Calculated properties

monoclinic Ca₂CuRh₃O₈ [Cm] by PBEsol+U -> highest polar LO phonon frequency 640 cm⁻¹
monoclinic Ag₂CuFeO₄ [P2/m] by r2SCAN+U and HSE06 -> highest polar LO phonon frequency 594 cm⁻¹
Al4VO7 [Cmcm] by r2SCAN+U and HSE06 -> highest polar LO phonon frequency 970 cm⁻¹
Ca3Ti2O7 [Imm2] by r²SCAN -> highest polar LO phonon frequency 825 cm⁻¹
orthorhombic P₄ON₆ [Pnnm] by r²SCAN -> highest polar LO phonon frequency 1498 cm⁻¹
Ba2HfSe4 [I4/mmm] by r2SCAN and r2SCAN+rVV10 -> highest polar LO phonon frequency 283 cm⁻¹
rhombohedral AgSbS₃ [R3̄] by r2SCAN and r2SCAN+rVV10 -> highest polar LO phonon frequency 336 cm⁻¹
monoclinic SrGeRuO₅ [C2/c] by r2SCAN and HSE06 -> highest polar LO phonon frequency 867 cm⁻¹
LiTbSe2 [R-3m] by r²SCAN -> highest polar LO phonon frequency 311 cm⁻¹
orthorhombic Sr₂YCu₂MnO₇ [Ima2] by r2SCAN+U and PBEsol+U -> highest polar LO phonon frequency 700 cm⁻¹
orthorhombic CaBiVO₅ [Pbca] by r²SCAN -> highest polar LO phonon frequency 949 cm⁻¹
Y2Si(PO4)2(P2O7) [P21212] by r²SCAN -> highest polar LO phonon frequency 1319 cm⁻¹